Crystal & Case & Functional & Remark & Result \\
\hline
bare TiN(100) & bis(ethylcyclopentadienyl)manganese adsorbed, 1.16 nm² cell & optB88-vdW//r2SCAN+rVV10 & not checked against measurements; crowded by its periodic images; the adsorbed molecule has a nearly broken bond; the gas's spin state is unsure & molecular adsorption energy (negative if bound) -2.03 eV \\
bare W(110) slab & reaction HfCp(NMe2)3 → Hf(C5H5)(NMe2)2* + NMe2* (HfCp(NMe2)3 = (cyclopentadienyl)tris(dimethylamido)hafnium) at a full inhibitor layer of hexanethiol (bound by HexSH → C6H13S* + ½ H2; 6.1 per nm²), 1.48 nm² supercell, gas pressure 10 Pa & transition-state theory on rev-vdW-DF2//r2SCAN+rVV10 & not checked against measurements; a structure isn't fully relaxed; a surface atom is drawn up, over an unknown barrier; from a constrained structure, not a true saddle; with estimated vibrations & log10 of the rate constant of the reaction from the adsorbed state in s⁻¹ (250 °C) -93.4 \\
bare Cu(111) & reaction SiMe2Cl2 → SiC2H6Cl* + Cl* (SiMe2Cl2 = dichlorodimethylsilane), 0.88 nm² cell & RPBE//r2SCAN+rVV10 & r2SCAN+rVV10 missed its lab check on barriers & activation barrier (from the adsorbed state) 1.32 eV; transition-state energy (relative to the separated reactants) 1.73 eV \\
Si(100)-2×1 fully covered by H–Si–Si–NH$_2$ dimers with the same orientation along the row & reaction [C4H9S]* + Hf(NMe2)4 → NMe2* + [C4H9S]Hf(NMe2)3 (Hf(NMe2)4 = tetrakis(dimethylamido)hafnium) at a full inhibitor layer of butanethiol (bound by BuSH + NH2* → C4H9S* + NH3; 3.4 per nm²), 1.18 nm² supercell & ωB97M-V//r2SCAN+rVV10 & not checked against measurements & transition-state energy (relative to the separated reactants) 1.27 eV; activation barrier (from the adsorbed state) 2.02 eV; reaction energy (from the separated reactants to the adsorbed products) -1.09 eV; reaction energy (from the separated reactants to the separated products) 0.03 eV \\
amorphous HfO$_2$ slab terminated by 6.7 F per nm² & HfCl4 adsorbed, 1.19 nm² supercell & r2SCAN+rVV10 & includes a rearrangement of the surface; one patch of a glass that a learned potential made; the slab has a lower form & change in the cell's dipole moment on adsorption (positive if its positive end points outward) -0.49 e Å; zero-point correction to the adsorption energy 0.03 eV; harmonic entropy of adsorption (250 °C, 1 bar) -186 J/(mol K) \\
amorphous Si$_3$N$_4$ bearing 4.3 fluorine atoms and 4.3 NH groups per square nanometer & reaction Ru(EtCp)2 → Ru(EtCp)* + EtCp* (opening one of the surface's Si-N bonds; Ru(EtCp)2 = bis(ethylcyclopentadienyl)ruthenium), 1.16 nm² supercell & r2SCAN+rVV10 & its edge-sharing tetrahedra may be unusually reactive; one patch of a glass that a learned potential made; the slab has a lower form & length of the new Ru-N bond in the product 1.95 Å; length of the new C-Si bond in the product 1.89 Å \\
bare Ru(0001) slab & reaction CH3S* + H2O → MeSH + OH* at a full inhibitor layer of methanethiol (bound by MeSH → CH3S* + ½ H2; 6.3 per nm²), 1.57 nm² supercell, gas pressure 10 Pa & transition-state theory on r2SCAN+rVV10 & this method missed its lab check on layers' densities and losses; a higher saddle may lie on the way; the loss may only thin the layer & log10 of the net rate per site in s⁻¹, ignoring competing reactions (150 °C) -13.0; log10 of the net rate per site in s⁻¹, ignoring competing reactions (250 °C) -9.5; log10 of the net rate per site in s⁻¹, ignoring competing reactions (350 °C) -7.1; log10 of the net rate per site in s⁻¹, ignoring competing reactions (450 °C) -5.4 \\
bare Mo(110) slab & reaction Mo(cht)(CO)3 → Mo(cht)(CO)2* + CO* (Mo(cht)(CO)3 = tricarbonyl(cycloheptatriene)molybdenum) at a full inhibitor layer of acetic acid (bound by AcOH → C2H3O* + O* + ½ H2; 3.9 per nm²), 1.54 nm² supercell & rev-vdW-DF2//r2SCAN+rVV10 & not checked against measurements; a structure isn't fully relaxed & reaction energy (from the separated reactants to the adsorbed products) -0.38 eV \\
bare TiC(100) & reaction C4H9S* → C4H8 + SH* at a full inhibitor layer of butanethiol (bound by BuSH → C4H9S* + H*; 2.5 per nm²), 1.21 nm² cell & r2SCAN+rVV10 & - & length of the new H-S bond in the product 1.40 Å \\
Si$_{0.5}$Ge$_{0.5}$(100)-(2×1):H (1 H per dimer atom) & reaction Ge-H* + RuO4 → Ge-(RuO4·H)*, 1.22 nm² supercell, gas pressure 10 Pa & transition-state theory on HSE06-D3(BJ)//r2SCAN+rVV10 & r2SCAN+rVV10 missed its lab check on sticking probabilities; a lower, reacted state exists; one random arrangement of the alloy; with estimated vibrations & log10 of the net rate per site in s⁻¹, ignoring competing reactions (150 °C) 4.2; log10 of the net rate per site in s⁻¹, ignoring competing reactions (250 °C) 3.8; log10 of the net rate per site in s⁻¹, ignoring competing reactions (350 °C) 3.5; log10 of the net rate per site in s⁻¹, ignoring competing reactions (450 °C) 3.2 \\
methylated amorphous SiO2 (a model of SiOCH), with 2.8 Si-CH3 and 1.4 OH per nm², carrying the product of O-H* + MoCp2H2 → O-MoH2(C5H5)* + CpH & reaction MoH2(C5H5)* + H2 → MoH3* + CpH, 1.45 nm² supercell, gas pressure 10 Pa & transition-state theory on HSE06-D3(BJ)//r2SCAN+rVV10 & not checked against measurements; a higher saddle may lie on the way; an unconfirmed saddle; one patch of a glass that a learned potential made; the slab may have a lower form & log10 of the net rate per site in s⁻¹, ignoring competing reactions (150 °C) -25.8; log10 of the net rate per site in s⁻¹, ignoring competing reactions (250 °C) -19.3; log10 of the net rate per site in s⁻¹, ignoring competing reactions (350 °C) -14.9; log10 of the net rate per site in s⁻¹, ignoring competing reactions (450 °C) -11.7 \\
amorphous Al$_2$O$_3$ slab terminated by 7.2 F per nm² & reaction Ru(tmm)(CO)3 → Ru(tmm)(CO)2* + CO (Ru(tmm)(CO)3 = tricarbonyl(trimethylenemethane)ruthenium) at a full inhibitor layer of (dimethylamino)trimethylsilane (bound by SiMe3(NMe2) → SiMe3(NMe2)*; 0.9 per nm²), 1.11 nm² supercell, gas pressure 10 Pa & transition-state theory on r2SCAN+rVV10 & not checked against measurements; one patch of a glass that a learned potential made; the slab has a lower form; with estimated vibrations & log10 of the net rate per site in s⁻¹, ignoring competing reactions (150 °C) -11.7; log10 of the net rate per site in s⁻¹, ignoring competing reactions (250 °C) -9.5; log10 of the net rate per site in s⁻¹, ignoring competing reactions (350 °C) -7.9 \\